First-principles data

GFN1-xTB (tight binding) predicts that a neutral missing Se atom (V_Se) (site 5 of 5) in trigonal W3MoS3Se5 (P3m1, No. 156) (36-atom cell) has a calculated gap between filled and empty levels of 0.420 eV.
DFT-PBE predicts that a substitutional Y impurity at the Sr site (Y_Sr) in orthorhombic SrCaSn (Pnma, No. 62) (25% Y) has a calculated gap between filled and empty levels of 0.000 eV.
LDA (VWN) predicts that a substitutional Se impurity at the Te site (Se_Te) (site 2 of 3) in tsumoite (bismuth monotelluride) (16.7% Se) has a calculated gap between filled and empty levels of 0.128 eV.
PBEsol+U gives a substitutional Si impurity at the Al site (Si_Al) in trigonal In2GaAlN4 (P3m1, No. 156) (1 in 4) a calculated gap between filled and empty levels of 0.000 eV.